## AsGeLaO₆ [P312]
hybrid DFT (HSE06) results
E_f: -2.19 eV/atom

## La₄O₂₇Ti₂W₇ [Cmmm]
DFT (r2SCAN) results
shear modulus: 104 GPa
Young modulus: 271 GPa

## GaN₂OP [Cc], temperature: 300, grain: 20
DFT (r2SCAN) results
κL along the highest-κ direction at 300 K (r2SCAN, BTE): 30.13 W/(m·K)
r2SCAN-BTE orientationally averaged lattice thermal conductivity at 300 K in the isotopically pure limit: 25.39 W/(m·K)
relative weight of four-phonon processes in the scattering of heat-conducting phonons at 300 K (r2SCAN Boltzmann transport): 9.1 %
Λ at κ_cum/κL = 0.5 (r2SCAN phonon BTE, 300 K): 207.0 nm
κph,a (300 K, r2SCAN BTE): 20.37 W/(m·K)
component of the lattice thermal conductivity tensor along b at 300 K (DFT-r2SCAN, BTE): 25.14 W/(m·K)

## Co₄Ni₄Pd [I4/mmm]
DFT (r2SCAN) results
volume per atom: 11.2 Å^3/atom